Calculated properties

At the r2SCAN level, SrMg4Ga2 [Cmmm] shows a bulk modulus K of 43 GPa. According to r2SCAN, CaY2Mg2 [Cmcm] has a plasma frequency ω$_{p}$ of 2.19 eV, a √⟨v_F²⟩ of 2.58 ×10⁵ m/s, a ρ$_{0}$ × λ of 29.8 ×10⁻¹⁶ Ω m², a minimum plasma frequency of 1.30 eV, a max. plasma freq. of 2.96 eV and a resistivity–mean free path product along the best axis of 18.5 ×10⁻¹⁶ Ω m².